Ru-Cu-Al compound RuCuAl (F-43m, No. 216)
functional: PBEsol
lowest zone-centre optic mode frequency (negative when imaginary): 222.4 cm^-1

CrGaS<sub>2</sub>Cl<sub>2</sub>, two-dimensional crystal, keeping the CrGaS<sub>2</sub>Br<sub>2</sub> lattice
functional: r²SCAN
maximum atom-resolved spin moment: 2.995 Bohr magnetons

SbB<sub>5</sub>P<sub>6</sub> (Amm2, No. 38)
functional: PBE+D3
electronic DOS in a window of about ±0.4 eV centered on the Fermi energy: 0.283 states/eV per atom

ordered SrI<sub>0.25</sub>Br<sub>1.75</sub> (Cm, No. 8), keeping the Ca<sub>4</sub>IBr<sub>7</sub> lattice
functional: PBEsol
calculated bandgap energy: 4.08 eV

Ti-Pt-Ni-Ga compound Ti<sub>6</sub>PtNi<sub>6</sub>Ga<sub>16</sub> (Fm-3m, No. 225)
functional: PBE
lattice parameter a: 11.95 Å

niobium nickel sulfide (Nb<sub>2</sub>NiS<sub>5</sub>), two-dimensional crystal
functional: PBE
average nearest-neighbour interatomic distance: 2.347 Å
vertical distance between the top and bottom atoms: 4.051 Å
lattice parameter a: 3.403 Å
lattice constant b: 15.22 Å
⟨d⟩ from the Nb site to its 8 NNs: 2.561 Å

SbTaBi<sub>2</sub>F<sub>2</sub> (P-6m2, No. 187)
functional: PBE+D3(BJ)
volumetric mass density: 10.36 g/cm3
average nearest-neighbour interatomic distance: 2.797 Å
lattice parameter a: 3.229 Å
c-axis lattice parameter: 13.47 Å
⟨d⟩ from the F site to its 3 NNs: 2.526 Å

titanium chromium oxide (TiCr<sub>3</sub>O<sub>6</sub>) (R3, No. 146)
functional: PBE+rVV10L
remark: doubtful: it includes the strain energy of another functional's geometry
E<sub>f</sub>: -2.25 eV per atom

V-Ni-Cu compound VNiCu (Imm2, No. 44)
functional: PBE
total DOS at the Fermi energy: 0.711 states/eV per atom
average Fermi velocity: 3.429 10⁵ m/s

diruthenium phosphide (Pnma, No. 62), under biaxial strain of +1% in the (001) plane, other dimensions fixed
functional: PBEsol
electronic DOS in a window of about ±0.4 eV centered on the Fermi energy: 0.917 states/eV per atom
energy relative to the unstrained structure: 4.643 meV atom⁻¹
avg. in-plane stress (+ = tension): 5.643 GPa

tetragonal perovskite lead titanate
functional: PBEsol
lowest zone-centre optic mode frequency (negative when imaginary): 89.51 cm^-1
orientationally averaged electronic relative permittivity ε<sub>r</sub>,∞: 7.184
zero-frequency electronic refractive index (directional average): 2.680
extraordinary minus ordinary refractive index: -0.111
measured: electronic permittivity 6.25, refractive index 2.668 (ceramic, at 633 nm)

ordered PbS<sub>0.5</sub>Te<sub>0.5</sub> (Pmm2, No. 25)
functional: r²SCAN
longest S–neighbour distance in the first coordination sphere: 3.584 Å

yttrium scandium nitride (YSc<sub>2</sub>N<sub>3</sub>) (C2/m, No. 12)
functional: PET-OMat-S (machine-learned potential)
remark: without LO-TO splitting
ω<sub>max</sub>(Γ): 619 cm^-1

yttrium gallium aluminum nitride (YGaAlN<sub>3</sub>) (P2<sub>1</sub>, No. 4)
functional: PBE
atomic volume: 13.1 A^3/atom

ordered SnS<sub>0.25</sub>Se<sub>0.5</sub>Te<sub>0.25</sub> (Pm, No. 6)
functional: r2SCAN+rVV10
harmonic mean of the directional hole effective masses: 0.565 m_0

Co-Ag-Cu compound CoAg<sub>2</sub>Cu (P2/m, No. 10), -0.8% equibiaxial strain in (010)
functional: EAM (force field)
energy relative to the unstrained structure: 1.245 meV atom⁻¹
avg. in-plane stress (+ = tension): -1.706 GPa

tantalum niobium nitride (TaNb<sub>5</sub>N<sub>6</sub>) (P-6m2, No. 187), +1.2% equibiaxial strain in (0001)
functional: MACE-MPA-0 (machine-learned potential)
atomic volume: 11.0 A^3/atom

Sr-Li-Co compound SrLi<sub>9</sub>Co<sub>2</sub> (P6/mmm, No. 191)
functional: PBEsol
atomic volume: 18.1 A^3/atom

MgZn3Sn2Si2N8 (C2), -1.2% uniaxial strain along [100]
functional: PET-OMAD-S+D3(BJ) (machine-learned potential)
atomic volume: 11.6 A^3/atom

ordered In<sub>0.75</sub>Ga<sub>0.25</sub>P (P-43m, No. 215), uniaxial strain ∥ [111]: -1%
functional: PET-MAD-S 1.6 (machine-learned potential)
energy relative to the unstrained structure: 0.937 meV atom⁻¹
axial stress under uniaxial loading (tensile positive): -1.194 GPa

GeZrO<sub>4</sub> (Cmmm, No. 65)
functional: PBEsol
m<sub>e</sub>*: 0.35 m_0

cubic perovskite calcium titanate
functional: PBEsol
bulk modulus K: 189 GPa
measured: CaTiO3 (GdFeO3-type perovskite, Pnma): bulk modulus 171 GPa (isothermal, from high-pressure compression)

PtCoGeSi (Pmc21), -4.5% uniaxial strain along [100]
functional: PBE
longest Ge–neighbour distance in the first coordination sphere: 2.820 Å
average transverse strain: 1.752 %

zinc silicate (Pbam, No. 55)
functional: SevenNet-l3i5 (machine-learned potential)
E<sub>f</sub>: -1.85 eV per atom
measured: Zn2SiO4 (R-3): formation enthalpy -1644 kJ/mol, or -2.434 eV/atom

indium copper oxide (InCu<sub>7</sub>O<sub>4</sub>) (C2/m, No. 12)
functional: PBE
remark: doubtful: it includes the strain energy of another functional's geometry
E<sub>f</sub>: -0.37 eV per atom

strontium scandium bismuth oxide (Sr<sub>2</sub>ScBiO<sub>6</sub>) (P4/mmm, No. 123)
functional: SevenNet-0 (machine-learned potential)
remark: without LO-TO splitting
ω<sub>max</sub>(Γ): 642 cm^-1

Fe-Co-Ni compound Fe<sub>4</sub>Co<sub>3</sub>Ni (Im-3m, No. 229)
functional: LDA
electronic DOS in a window of about ±0.2 eV centered on the Fermi energy: 1.211 states/eV per atom
near-E<sub>F</sub> spin polarization: -75.46 %
maximum atom-resolved spin moment: 2.567 Bohr magnetons

AlCNi<sub>3</sub> (Pm-3m, No. 221)
functional: LDA
lowest zone-centre optic mode frequency (negative when imaginary): 105.2 cm^-1

1T'-tantalum ditelluride, under biaxial strain of -1.5% in the (001) plane, other dimensions fixed
functional: LDA
electronic DOS in a window of about ±0.2 eV centered on the Fermi energy: 0.367 states/eV per atom

NaAlSi (P4/nmm), +0.75% biaxial strain in the (001) plane
functional: PBEsol
electronic DOS in a window of about ±0.2 eV centered on the Fermi energy: 0.138 states/eV per atom
energy relative to the unstrained structure: 0.484 meV atom⁻¹
avg. in-plane stress (+ = tension): 0.759 GPa

ordered Ta<sub>0.5</sub>Nb<sub>0.5</sub>PO<sub>5</sub> (Pm, No. 6)
functional: r²SCAN
atomic volume: 12.3 A^3/atom

BaSrZrNbO6 (P4mm), +1.2% biaxial strain in the (100) plane
functional: PET-OMAD-S (machine-learned potential)
atomic volume: 14.1 A^3/atom